H₃PO₄-mediated Si–N bond scission by water at the Si(OH)₂-NH unit of the Si(OH)₂NH(SiH₂NH) ring (silicon nitride cluster model, aqueous phase), 3 additional explicit water molecules, 1 M etchant, associative mechanism / LC-ωPBE-D3(BJ)/SMD//B3LYP-D4 (remark: this method missed its lab check; the change with temperature is unreliable; ωB97M-V's Si-N barriers are far below those from measured etch rates) / log₁₀(k_TST/s⁻¹) per bond (80 °C, [etchant] = 1 M): 9.4 / log₁₀(k_TST/s⁻¹) per bond (160 °C, [etchant] = 1 M): 8.3
neutral Si–O bond hydrolysis in SiF₃–OSi(OH)₂F (SiO₂ cluster model) in water, neat H₂O, associative path, 3 added explicit H₂O / LC-ωPBE-D3(BJ)/SMD//B3LYP-D4 (remark: this method missed its lab check; the change with temperature is unreliable) / per-bond log10 TST rate (rate in s⁻¹) in water alone at T = 80 °C: 7.9 / per-bond log10 TST rate (rate in s⁻¹) in water alone at T = 160 °C: 7.1
aqueous cleavage of the Si-O bond of SiF2-O in the ring SiF2O(SiH2O)2 (a cluster model of strained SiO2) by water, neat H₂O, associative path, 3 added explicit H₂O / LC-ωPBE-D3(BJ)/SMD//B3LYP-D4 (remark: this method missed its lab check; the change with temperature is unreliable) / per-bond log10 TST rate (rate in s⁻¹) in water alone at T = 80 °C: 6.1 / per-bond log10 TST rate (rate in s⁻¹) in water alone at T = 160 °C: 5.9
the aqueous cleavage of the Si-O bond of Si(OH)F2-OSiH3 (a cluster model of SiO2) by water (helped by F⁻), 3 further explicit waters, etchant at 1 mol/L, associative path / ωB97M-V/C-PCM//B3LYP-D4 (remark: this method missed its lab check; the change with temperature is unreliable) / log₁₀(k_TST/s⁻¹) per bond (80 °C, [etchant] = 1 M): 4.4
Ge–H bond cleavage in GeH₃-H by OH⁻ in aqueous solution, 3 additional explicit water molecules, 1 M etchant, associative mechanism / PBE0-D3(BJ)/SMD//B3LYP-D4 (remark: this method missed its lab check; the change with temperature is unreliable; rough, as its top isn't a saddle; ωB97M-V's barriers for Ge and SiGe are far above those from measured etch rates) / log₁₀(k_TST/s⁻¹) per bond (80 °C, [etchant] = 1 M): -5.9
aqueous oxidation of the Si-Si bond of SiH2(OH)-SiH2PH2 (a cluster model of phosphorus-doped silicon) by H2O2, 3 additional explicit water molecules, 1 M etchant, stepwise oxidation / PBE0-D3(BJ)/SMD//B3LYP-D4 (remark: this method missed its lab check; the change with temperature is unreliable) / log₁₀(k_TST/s⁻¹) per bond (80 °C, [etchant] = 1 M): -0.5
reaction of the F⁻ anion with Ge(OH)₃–OGeH₃ (model compound for GeO₂) that cleaves the Ge–O linkage in water, 3 additional explicit water molecules, 1 M etchant, associative mechanism / LC-ωPBE-D3(BJ)/SMD//B3LYP-D4 (remark: this method missed its lab check; the change with temperature is unreliable) / log₁₀(k_TST/s⁻¹) per bond (80 °C, [etchant] = 1 M): -0.8
aqueous cleavage of the Si-O bond of SiF2-O in the ring SiF2O(SiH2O)4 (a cluster model of SiO2) by HF2⁻, 3 additional explicit water molecules, 1 M etchant, associative mechanism / ωB97M-V/C-PCM//B3LYP-D4 (remark: this method missed its lab check; the change with temperature is unreliable) / log₁₀(k_TST/s⁻¹) per bond (80 °C, [etchant] = 1 M): 6.9
aqueous Si-N bond rupture in the Si(OSiH₃)(NH₂)₂-NHSiH₃ cluster model of Si oxynitride with HF and H₃O⁺ as co-reactants, 3 extra explicit H2O, [preassociated etchant] = 1 M, associative mechanism / PBE0-D3(BJ)/SMD//B3LYP-D4 (remark: this method missed its lab check; the change with temperature is unreliable; probably overstates the barrier, as another protonated group would leave first; ωB97M-V's Si-N barriers are far below those from measured etch rates) / decadic logarithm of the Eyring–Polanyi rate per bond in s⁻¹ at 80 °C with the pre-formed etchant complex at 1 mol dm⁻³: 9.2
aqueous cleavage of the Si-O bond of Si(CH3)2-O in the ring Si(CH3)2O(SiH2O)2 (a cluster model of a low-k organosilicate) by HF, 3 additional explicit water molecules, 1 M etchant, associative mechanism / PBE0-D3(BJ)/SMD//B3LYP-D4 (remark: this method missed its lab check; the change with temperature is unreliable) / log₁₀(k_TST/s⁻¹) per bond (80 °C, [etchant] = 1 M): -2.3
aqueous cleavage of the Si-O bond of Si(OPO(OH)2)(OSiH3)2-OSiH3 (a cluster model of SiO2) by HF with H3O⁺, 3 extra explicit H2O, [preassociated etchant] = 1 M, associative mechanism / r2SCAN-D4/SMD//B3LYP-D4 (remark: this method missed its lab check; the change with temperature is unreliable) / decadic logarithm of the Eyring–Polanyi rate per bond in s⁻¹ at 80 °C with the pre-formed etchant complex at 1 mol dm⁻³: 5.0
aqueous cleavage of the Zn-O bond of Zn(OH)(H2O)2-OIn(OH)2(H2O) (a cluster model of an oxide of In, Ga, Zn or Sn, such as IGZO or ITO) by H2O2 (keeping its O-O bond), 3 added explicit waters, c(etchant) = 1 mol/L, via initial addition of the new group to the metal / ωB97M-V/C-PCM//B3LYP-D4 (remark: this method missed its lab check; the change with temperature is unreliable; the metal has fewer neighbors than in many solids, so may react far more easily than its film; the metal may hold too few waters; ωB97M-V's barriers on metals are below measured ones; forms with a further bridge, which can be much lower, were left out) / log₁₀(k_TST/s⁻¹) per bond (80 °C, [etchant] = 1 M): 7.5
the aqueous cleavage of the Si-Si bond of Si(OH)3-SiH3 (a cluster model of silicon) by F⁻ with NH4⁺, 3 further explicit waters, etchant at 1 mol/L, its parts already together, associative path / ωB97M-V/C-PCM//B3LYP-D4 (remark: this method missed its lab check; the change with temperature is unreliable) / decadic logarithm of the Eyring–Polanyi rate per bond in s⁻¹ at 80 °C with the pre-formed etchant complex at 1 mol dm⁻³: 4.2
rupture of the Si–N linkage upon OH⁻ attack on Si(NH₂)₂F–NH₂ (a molecular model of silicon nitride) in aqueous media, 3 additional explicit water molecules, 1 M etchant, associative mechanism / LC-ωPBE-D3(BJ)/SMD//B3LYP-D4 (remark: this method missed its lab check; the change with temperature is unreliable; ωB97M-V's Si-N barriers are far below those from measured etch rates) / log₁₀(k_TST/s⁻¹) per bond (80 °C, [etchant] = 1 M): 0.6
Ge–O bond cleavage in Ge(OH)₂F-OGe(OH)₃ (a cluster model of GeO₂) by H₂O₂ in aqueous solution with the reagent's O–O bond left intact, 3 additional explicit water molecules, 1 M etchant, associative mechanism / LC-ωPBE-D3(BJ)/SMD//B3LYP-D4 (remark: this method missed its lab check; the change with temperature is unreliable) / log₁₀(k_TST/s⁻¹) per bond (80 °C, [etchant] = 1 M): 4.2
neutral Si–O bond hydrolysis in Si(OH)₂F–OSi(OH)₃ (SiO₂ cluster model) in water, neat H₂O, associative path, 3 added explicit H₂O / DLPNO-CCSD(T)/CBS//B3LYP-D4 plus ωB97M-V/SMD solvation (remark: this method missed its lab check; the change with temperature is unreliable) / per-bond log10 TST rate (rate in s⁻¹) in water alone at T = 80 °C: 2.0 / per-bond log10 TST rate (rate in s⁻¹) in water alone at T = 160 °C: 2.0